When polar orthorhombic (Pca21) HfO2 with Si on 3.12% of the cation sites and Ti on 3.12% of the cation sites (stress-free, one quasi-random Hf30SiTiO64 cell) is calculated with r2SCAN+rVV10, the mean bond length of Ti is 1.997 Å.

We ran transition-state theory on rev-vdW-DF2//r2SCAN+rVV10 on the etch step *AsH2 + *AsH → *As + AsH3(g) (AsH3 forming from AsH2 and a neighbouring AsH; once the site has reacted with 3 HBr) on pristine InAs(110) surface (1.57 nm^2 surface supercell) (remark: not checked against measurements; a higher saddle may lie on the way; the initial surface may have a lower form) and found that its log10 of the rate constant of crossing the barrier in s⁻¹ (25 °C) is -5.2, its log10 of the rate constant of crossing the barrier in s⁻¹ (250 °C) is 2.9 and its log10 of the rate constant of crossing the barrier in s⁻¹ (600 °C) is 7.2.

We ran HSE06 on r2SCAN geometries on an O atom (bonded to 1 In, 2 Ga and 1 Zn; 3.70 Å from the defect) at an O vacancy holding one H (charge +1; as H on metal; the missing O was bonded to 2 Ga and 1 Zn; nearest metals Ga at 1.6 Å, Zn at 2.6 Å, Ga at 2.7 Å, Ga at 2.9 Å and Ga at 3.1 Å) in amorphous InGaZnO_x (In/Ga/Zn molar ratio 1/2/1) (remark: such values missed their lab check; a learned potential made the glass) and found that its quadrupole coupling C_Q of ¹⁷O is 1.26 MHz.

When AlN, layered hexagonal, buckling suppressed by constraint, cation-site dopants Ca (8.33%) and Zr (8.33%) (Al40Ca4Zr4N48 SQS supercell, one configuration, coherent with wurtzite (0001) at +1% biaxial strain) is calculated with DFT (r2SCAN) (remark: not checked against measurements), the lattice constant a is 3.243 Å and the lattice constant c is 4.519 Å.

We ran r2SCAN+rVV10 on rev-vdW-DF2 geometries on an ordered monolayer of the alkyne C8H6 (R-C≡CH → RCC* + ½ H2, R = phenyl) on unmodified gold (111) (packing density 3.92 molecules/nm², 2 per supercell) (remark: this kind of calculation missed its lab check; such changes were mostly too negative; without the herringbone reconstruction) and found that its change in work function on coating is -1.77 eV.

We ran DFT (PBEsol) on Ruddlesden-Popper Sr5Ti4O13 with 1 K_Sr + 1 Ta_Ti in a supercell of 2 formula units (lowest-energy arrangement found, stress-free, in C2, axes from the undistorted RP structure with a ≤ b) (remark: not checked against measurements; the cell is polar, so this may be a frozen ferroelectric's response; includes local shifts around the defects) and found that its ionic polarization from formal charges is 5.2 μC/cm².

When a Ga atom (bonded to 4 O; 2.49 Å from the defect) at an O vacancy holding two H (charge +2; as one H on metal and a hydroxyl; the missing O was bonded to 4 Zn; nearest metals Zn at 1.9 Å, Zn at 2.0 Å, Zn at 2.4 Å, Zn at 2.7 Å and Zn at 3.5 Å) in a-Ga-Zn-O (cation ratio Ga:Zn = 1:5) is calculated with HSE06 on r2SCAN geometries (remark: such values missed their lab check; a learned potential made the glass; the sign means little, as η is near 1), the quadrupole coupling C_Q of ⁷¹Ga is 15.1 MHz.

When outward migration of fluorine at the Co/Si-terminated (110) surface of CoSi2 (F areal density 1.2 nm⁻², from the energetically preferred site 2.15–4.3 Å below the surface to that in the top 2.15 Å) is calculated with rev-vdW-DF2 (remark: not checked against measurements; not the effective barrier, as the route passes a lower minimum that would trap the atom), the energy of the saddle point relative to the starting site (without zero-point energy) is 0.63 eV.

When Hf(NH3)F* → HfF* + NH3* on Hf/N-terminated HfN(100) is calculated with harmonic transition-state theory on rev-vdW-DF2 (remark: this method missed its lab check on barriers), the log10 of the forward rate constant in s⁻¹ (200 °C) is 3.9, the log10 of the forward rate constant in s⁻¹ (300 °C) is 5.5, the log10 of the forward rate constant in s⁻¹ (400 °C) is 6.6 and the log10 of the backward rate constant in s⁻¹ (300 °C, per site at unit coverages) is 5.8.

When a Hf atom (bonded to 7 O at 2.02 to 2.31 Å; 6.5 Å from the defect's centre; 4.1 Å into the monoclinic HfO2 from the interface) at interstitial H (charge +1; 0.2 Å into the monoclinic HfO2 from the interface) in a stack of monoclinic HfO2(001) on amorphous SiO2 is calculated with r2SCAN ΔSCF on HSE06 geometries (remark: atoms' shifts narrowly missed their lab check; one small model of the interface; the frozen core made Hf's shifts 21% too large in test molecules), the core-level Hf 4f binding-energy shift (relative to the same atom without the defect) is 0.19 eV.

We ran rev-vdW-DF2 on scission of surface-bound RuCl2(CO)3 into surface-bound RuCl2(CO)2 and CO on Ru(0001) predosed with B to 23.6 atoms/nm² (cell cross-section 1.02 nm^2) (remark: this method missed its lab check on clean surfaces' barriers; the surface itself rearranges; the layer has a lower arrangement that the search missed; the barrier may be too high, as the path starts above the reactants' lowest state; the saddle has no imaginary mode on a rigid slab; the search may have missed a lower arrangement of the layer; a lower path, on which other bonds change too, may exist) and found that its activation barrier from the adsorbed reactant is 0.51 eV.

When a C atom (bonded to H, O and 2 C) of intact adsorbed iPrOH on bare Cu(100) (coverage 0.99 per nm²) is calculated with PBEsol ΔSCF on r2SCAN+rVV10 geometries (remark: not checked against measurements), the core-level C 1s binding-energy shift (relative to C bonded to H, O and 2 C in gaseous iPrOH, after adding the adsorbate-free surface's work function) is -0.87 eV.

We ran r2SCAN+rVV10 on rescaled r2SCAN geometries on chlorine trapped by the carbon vacancy in hexagonal WC (space group #187) (6 W and 8 C around Cl, counting C vacancy formation relative to pure C, Cl supplied by HCl with loss of H2) (remark: not checked against measurements) and found that its solution energy (without zero-point energy) is 4.04 eV and its solution energy (with zero-point energy from r2SCAN) is 4.07 eV.

We ran hybrid DFT (HSE06) on the Mo_Si defect in 4H-SiC (4H polytype, charge 0, spin 1, on the quasi-cubic site of Si, about C3v symmetry, nucleus: C with 4 Si at 1.88 to 1.89 Å, 4.35 Å from the atom with the most spin, mean of 6 alike) and found that its isotropic ¹³C hyperfine coupling a is 1.43 MHz, its axial ¹³C hyperfine coupling b (A∥ = a + 2b) is 0.31 MHz, its net spin on the atom (in its Voronoi cell) is 0.003 electrons and its net p spin on the atom (in its PAW sphere) is 0.001 electrons.

We ran DFT (PBEsol) on zincblende Zn0.67Mg0.33O with 4.17% In and 2.08% charge-compensating vacancies on the cation sublattice (fully relaxed, single Zn29Mg16In2O48 SQS) (remark: not checked against measurements) and found that its energy relative to the wurtzite phase is 36.1 meV per formula unit.

When N substituting for O, with H added, near the a-Al2O3/a-InGa3Zn2O8 interface (2.5 Å from interface 1 on the amorphous InGa3Zn2O8 side) is calculated with TASK (remark: one site in one model; a metastable level in HSE06; the passivant doesn't stay bonded at the defect; includes a wider rearrangement of the stack; an unsure charge correction; the same calculation in HSE06 missed its lab check), the transition level above valence band of amorphous InGa3Zn2O8 (+5/+4) is 1.22 eV, the transition level above valence band of amorphous InGa3Zn2O8 (+3/+2) is 1.61 eV and the transition level above valence band of amorphous InGa3Zn2O8 (+2/+1) is 1.40 eV.